Simulation summary

Compound & Symmetry & Method & Absorption cross section per unit volume of a small sphere in water from 400 to 700 nm [μm²/μm³] & Absorption cross section per unit volume of a small sphere in water from 700 to 1350 nm [μm²/μm³] \\
\hline
SrCa2MgAu4 & R-3m & r²SCAN & 31 & 4.9 \\
SrLaPd2Sb2 & P-3m1 & r²SCAN+rVV10 & 19 & 7.6 \\
Pd2SnGe & Pmn21 & r²SCAN & 14 & 4.6 \\
ScHf4Se8 & R-3m & r²SCAN & 13 & 15 \\
NiRhSi & Pnma & r²SCAN & 14 & 5.5 \\
NiRhBi2 & P-3m1 & r²SCAN & 16 & 4.5 \\
Mg4NiCu & P6222 & r²SCAN & 13 & 3.4 \\
SrPd2P & Pnma & r²SCAN & 15 & 7.0 \\
Zn12Sn & I4/mmm & r²SCAN & 4.2 & 1.1 \\
C36 Laves phase MgNi2 & - & r²SCAN & 21 & 4.2 \\
La2YSi2 & P4/mbm & r²SCAN & 17 & 5.2 \\
Sr2Zn2Sn3 & Cmcm & r²SCAN & 15 & 4.7 \\
Ni6Zn5In & Immm & r²SCAN & 25 & 5.4 \\
Mo6AlSn & Pm-3 & r²SCAN & 9.4 & 3.8 \\
Co3Ru & I4/mmm & r²SCAN & 11 & 3.9 \\
Ti2FeCo & P4/mmm & r²SCAN & 9.4 & 4.7 \\